DFT results

cobalt dichloride (CoCl2) [P42/nmc]; r2SCAN+U; density 2.86 g/cm³; energy above competing phases 49 meV/atom; vs lab value: CoCl2 (hexagonal, R-3m): density = 3.36 g/cm³ (298 K)
TcTiRa2O6 [Amm2]; DFT-r2SCAN; density 8.47 g/cm³; energy above competing phases 18 meV/atom; cohesive energy 5.89 eV/atom
In2GaF5 [P4/mmm]; DFT-r2SCAN; density 4.41 g/cm³; energy above competing phases 77 meV/atom; cohesive energy 3.82 eV/atom
MnNb3S6 [P6322]; DFT-r2SCAN; density 4.73 g/cm³; energy above competing phases -30 meV/atom; cohesive energy 5.35 eV/atom; states at Fermi level 0.33 per eV per atom; vs lab value: density = 4.78 g/cm³ (X-ray)
PI3Cl6 [P1]; r2SCAN+D4; density 2.98 g/cm³; energy above competing phases 44 meV/atom
La4Ge3 [I-43d]; DFT-PBE; density 6.22 g/cm³; energy above competing phases -31 meV/atom; cohesive energy 4.84 eV/atom; states at Fermi level 0.05 per eV per atom
Ir2EuSi2 [I4/mmm]; DFT-r2SCAN; density 11.52 g/cm³; energy above competing phases -132 meV/atom; cohesive energy 6.21 eV/atom; states at Fermi level 0.51 per eV per atom
GaNi4Ge [Pmn21]; DFT-PBEsol; density 9.19 g/cm³; states at Fermi level 0.36 per eV per atom
Be4Ni2Co3P [P4/nmm]; DFT-r2SCAN; density 6.81 g/cm³; energy above competing phases 12 meV/atom; cohesive energy 4.62 eV/atom; states at Fermi level 0.30 per eV per atom
Cr2CuSe2SCl [P41]; DFT-r2SCAN; density 4.82 g/cm³; energy above competing phases 6 meV/atom
OsPS [P21/c]; r2SCAN+rVV10; density 9.29 g/cm³; energy above competing phases 71 meV/atom; cohesive energy 5.65 eV/atom; vs lab value: density = 9.24 g/cm³ (arsenopyrite type, 298 K, X-ray density)
V8Mn3K2O17 [C2]; r2SCAN+U; density 4.15 g/cm³; energy above competing phases 65 meV/atom
In4Sr [I4/mmm]; DFT-PBE; density 5.97 g/cm³; energy above competing phases 16 meV/atom; cohesive energy 2.45 eV/atom; states at Fermi level 0.23 per eV per atom
Na3PO4 [P-43n]; DFT-r2SCAN; density 2.66 g/cm³; energy above competing phases 46 meV/atom; cohesive energy 4.57 eV/atom; vs lab value: Na3PO4 (P-421c): cohesive energy = 3550.7 kJ/mol, or 4.6 eV per atom (enthalpy of atomisation at 298 K)
VMn2NiO6 [P1]; r2SCAN+U+rVV10; density 5.30 g/cm³; energy above competing phases 50 meV/atom
Au2Ga [Cmc21]; DFT-r2SCAN; density 14.92 g/cm³; cohesive energy 3.36 eV/atom; states at Fermi level 0.16 per eV per atom
TaKSe3 [P21/c]; DFT-r2SCAN; density 5.28 g/cm³; energy above competing phases 9 meV/atom; cohesive energy 4.38 eV/atom
BiCdO2Cl [P21/m]; r2SCAN+D4; density 6.91 g/cm³; energy above competing phases -17 meV/atom
anti-CdI2-type Ti2O [P-3m1]; DFT-r2SCAN; density 5.11 g/cm³; energy above competing phases -28 meV/atom; cohesive energy 6.05 eV/atom; states at Fermi level 0.31 per eV per atom; vs lab value: density = 5 g/cm³ (hexagonal, X-ray density)
AuGdSi [P-6m2]; DFT-r2SCAN; density 9.95 g/cm³; energy above competing phases 11 meV/atom; cohesive energy 4.91 eV/atom; states at Fermi level 0.39 per eV per atom
NbTi [Fd-3m], treated as non-magnetic; DFT-PBE; density 6.62 g/cm³; cohesive energy 6.09 eV/atom; states at Fermi level 2.11 per eV per atom
Mn3CdS4 [Pmn21]; r2SCAN+rVV10; density 3.81 g/cm³; energy above competing phases 11 meV/atom; cohesive energy 4.02 eV/atom
KNi2CrO6 [P-31m]; r2SCAN+rVV10; density 3.85 g/cm³; energy above competing phases 111 meV/atom; cohesive energy 4.73 eV/atom
Th2AsON [Pmmn]; DFT-r2SCAN; density 9.61 g/cm³; energy above competing phases 14 meV/atom; cohesive energy 7.00 eV/atom
ordered W0.5Mo0.5F3 [P21/c]; DFT-r2SCAN; density 5.78 g/cm³; energy above competing phases 163 meV/atom; cohesive energy 4.76 eV/atom
CoNa2O3 [Cmcm]; DFT-r2SCAN; density 3.56 g/cm³; energy above competing phases 52 meV/atom; cohesive energy 3.99 eV/atom
InCs6Sb3 [P21/m]; DFT-PBE; density 4.35 g/cm³; energy above competing phases -56 meV/atom; cohesive energy 1.91 eV/atom
zirconium(II) iodide (ZrI2) [P-3m1]; r2SCAN+D3; density 6.13 g/cm³; energy above competing phases 164 meV/atom; states at Fermi level 0.55 per eV per atom
KCu4P3O12 [P-1]; DFT-r2SCAN; density 4.04 g/cm³; energy above competing phases 1 meV/atom; cohesive energy 4.82 eV/atom
Cu5Co3Mn2S8 [I-42m]; DFT-r2SCAN; density 4.64 g/cm³; energy above competing phases 102 meV/atom; cohesive energy 3.99 eV/atom; states at Fermi level 0.24 per eV per atom
Al2CuZr [Cmcm]; DFT-r2SCAN; density 5.35 g/cm³; energy above competing phases 77 meV/atom; cohesive energy 4.64 eV/atom; states at Fermi level 0.68 per eV per atom
NiSc2C2 [Cmcm]; DFT-r2SCAN; density 4.70 g/cm³; energy above competing phases 70 meV/atom; cohesive energy 6.07 eV/atom; states at Fermi level 0.48 per eV per atom